Simulation summary

[r2SCAN meta-GGA] Ca2SiS4 (Pnma): root mean square displacement (RMSD) of silicon atoms along a single axis at 0 K = 4.9 pm, root mean square displacement (RMSD) of silicon atoms along a single axis at room temperature = 9.7 pm, root mean square displacement (RMSD) of sulfur atoms along a single axis at 0 K = 5.6 pm, root mean square displacement (RMSD) of sulfur atoms along a single axis at room temperature = 11.1 pm, root mean square displacement (RMSD) of calcium atoms along a single axis at 0 K = 5.6 pm, root mean square displacement (RMSD) of calcium atoms along a single axis at room temperature = 11.9 pm
[r2SCAN meta-GGA] CeHf3O8 (P-1): root mean square displacement (RMSD) of oxygen atoms along a single axis at 0 K = 5.5 pm, root mean square displacement (RMSD) of oxygen atoms along a single axis at room temperature = 7.9 pm, root mean square displacement (RMSD) of cerium atoms along a single axis at 0 K = 2.9 pm, root mean square displacement (RMSD) of cerium atoms along a single axis at room temperature = 6.0 pm, root mean square displacement (RMSD) of hafnium atoms along a single axis at 0 K = 2.8 pm, root mean square displacement (RMSD) of hafnium atoms along a single axis at room temperature = 5.8 pm
[r2SCAN meta-GGA] monoclinic ZnAl2Te2Se2 (C2, no. 5): root mean square displacement (RMSD) of aluminum atoms along a single axis at 0 K = 5.3 pm, root mean square displacement (RMSD) of aluminum atoms along a single axis at room temperature = 10.5 pm, root mean square displacement (RMSD) of zinc atoms along a single axis at 0 K = 5.0 pm, root mean square displacement (RMSD) of zinc atoms along a single axis at room temperature = 12.0 pm, root mean square displacement (RMSD) of selenium atoms along a single axis at 0 K = 4.5 pm, root mean square displacement (RMSD) of selenium atoms along a single axis at room temperature = 10.5 pm
[r2SCAN meta-GGA] monoclinic gallium sesquisulfide: root mean square displacement (RMSD) of sulfur atoms along a single axis at 0 K = 5.4 pm, root mean square displacement (RMSD) of sulfur atoms along a single axis at room temperature = 11.2 pm, root mean square displacement (RMSD) of gallium atoms along a single axis at 0 K = 4.5 pm, root mean square displacement (RMSD) of gallium atoms along a single axis at room temperature = 10.7 pm
[r2SCAN meta-GGA] monoclinic In2Se5 (Cc, no. 9): root mean square displacement (RMSD) of selenium atoms along a single axis at 0 K = 4.9 pm, root mean square displacement (RMSD) of selenium atoms along a single axis at room temperature = 14.1 pm, root mean square displacement (RMSD) of indium atoms along a single axis at 0 K = 4.6 pm, root mean square displacement (RMSD) of indium atoms along a single axis at room temperature = 14.9 pm
[r2SCAN meta-GGA] monoclinic Cu2Ga2TeS3 (C2, no. 5): root mean square displacement (RMSD) of sulfur atoms along a single axis at 0 K = 4.9 pm, root mean square displacement (RMSD) of sulfur atoms along a single axis at room temperature = 9.1 pm, root mean square displacement (RMSD) of copper atoms along a single axis at 0 K = 5.2 pm, root mean square displacement (RMSD) of copper atoms along a single axis at room temperature = 12.1 pm, root mean square displacement (RMSD) of gallium atoms along a single axis at 0 K = 4.3 pm, root mean square displacement (RMSD) of gallium atoms along a single axis at room temperature = 9.4 pm
[r2SCAN meta-GGA] Cu2BeSnS4 (I-42m): root mean square displacement (RMSD) of tin atoms along a single axis at 0 K = 3.8 pm, root mean square displacement (RMSD) of tin atoms along a single axis at room temperature = 8.6 pm
[r2SCAN meta-GGA] rhombohedral Y3ScO6 (R-3, no. 148): root mean square displacement (RMSD) of oxygen atoms along a single axis at 0 K = 5.5 pm, root mean square displacement (RMSD) of oxygen atoms along a single axis at room temperature = 7.7 pm, root mean square displacement (RMSD) of scandium atoms along a single axis at 0 K = 4.0 pm, root mean square displacement (RMSD) of scandium atoms along a single axis at room temperature = 6.6 pm, root mean square displacement (RMSD) of yttrium atoms along a single axis at 0 K = 3.4 pm, root mean square displacement (RMSD) of yttrium atoms along a single axis at room temperature = 6.4 pm
[r2SCAN meta-GGA] RbBC4N4 (I41/a) (remark: The slope is steeper than 3 meV/K, far beyond any that we have tested, so it's doubtful): root mean square displacement (RMSD) of boron atoms along a single axis at 0 K = 6.9 pm, root mean square displacement (RMSD) of boron atoms along a single axis at room temperature = 15.8 pm, root mean square displacement (RMSD) of carbon atoms along a single axis at 0 K = 7.6 pm, root mean square displacement (RMSD) of carbon atoms along a single axis at room temperature = 16.9 pm, root mean square displacement (RMSD) of nitrogen atoms along a single axis at 0 K = 9.1 pm, root mean square displacement (RMSD) of nitrogen atoms along a single axis at room temperature = 20.4 pm
[r2SCAN meta-GGA] orthorhombic calcium tantalum oxynitride (Pmc21, no. 26): root mean square displacement (RMSD) of tantalum atoms along a single axis at 0 K = 2.7 pm, root mean square displacement (RMSD) of tantalum atoms along a single axis at room temperature = 5.5 pm
[r2SCAN meta-GGA] wurtzite AlN (P63mc): root mean square displacement (RMSD) of nitrogen atoms along a single axis at 0 K = 4.7 pm, root mean square displacement (RMSD) of nitrogen atoms along a single axis at room temperature = 5.8 pm, root mean square displacement (RMSD) of aluminum atoms along a single axis at 0 K = 4.1 pm, root mean square displacement (RMSD) of aluminum atoms along a single axis at room temperature = 5.5 pm
[r2SCAN meta-GGA] beta-Ge3N4 (P63/m): root mean square displacement (RMSD) of nitrogen atoms along a single axis at 0 K = 5.3 pm, root mean square displacement (RMSD) of nitrogen atoms along a single axis at room temperature = 7.4 pm, root mean square displacement (RMSD) of germanium atoms along a single axis at 0 K = 3.3 pm, root mean square displacement (RMSD) of germanium atoms along a single axis at room temperature = 5.6 pm
[r2SCAN meta-GGA] monoclinic yttrium orthotantalate (P21/c, no. 14): root mean square displacement (RMSD) of oxygen atoms along a single axis at 0 K = 5.5 pm, root mean square displacement (RMSD) of oxygen atoms along a single axis at room temperature = 8.0 pm, root mean square displacement (RMSD) of yttrium atoms along a single axis at 0 K = 3.6 pm, root mean square displacement (RMSD) of yttrium atoms along a single axis at room temperature = 7.1 pm, root mean square displacement (RMSD) of tantalum atoms along a single axis at 0 K = 2.7 pm, root mean square displacement (RMSD) of tantalum atoms along a single axis at room temperature = 5.9 pm
[r2SCAN meta-GGA] orthorhombic barium disilicate (Pnma, no. 62): root mean square displacement (RMSD) of oxygen atoms along a single axis at 0 K = 6.1 pm, root mean square displacement (RMSD) of oxygen atoms along a single axis at room temperature = 10.7 pm, root mean square displacement (RMSD) of silicon atoms along a single axis at 0 K = 4.3 pm, root mean square displacement (RMSD) of silicon atoms along a single axis at room temperature = 8.0 pm, root mean square displacement (RMSD) of barium atoms along a single axis at 0 K = 3.9 pm, root mean square displacement (RMSD) of barium atoms along a single axis at room temperature = 9.9 pm
[r2SCAN meta-GGA] monoclinic Rb4AuICl2 (P2/m, no. 10): root mean square displacement (RMSD) of chlorine atoms along a single axis at 0 K = 7.0 pm, root mean square displacement (RMSD) of chlorine atoms along a single axis at room temperature = 17.8 pm, root mean square displacement (RMSD) of rubidium atoms along a single axis at 0 K = 5.8 pm, root mean square displacement (RMSD) of rubidium atoms along a single axis at room temperature = 18.0 pm, root mean square displacement (RMSD) of iodine atoms along a single axis at 0 K = 5.2 pm, root mean square displacement (RMSD) of iodine atoms along a single axis at room temperature = 17.7 pm
[r2SCAN meta-GGA] orthorhombic Al5P3Se3 (Pmm2, no. 25): root mean square displacement (RMSD) of aluminum atoms along a single axis at 0 K = 5.2 pm, root mean square displacement (RMSD) of aluminum atoms along a single axis at room temperature = 9.1 pm, root mean square displacement (RMSD) of phosphorus atoms along a single axis at 0 K = 4.8 pm, root mean square displacement (RMSD) of phosphorus atoms along a single axis at room temperature = 8.3 pm, root mean square displacement (RMSD) of selenium atoms along a single axis at 0 K = 4.4 pm, root mean square displacement (RMSD) of selenium atoms along a single axis at room temperature = 9.8 pm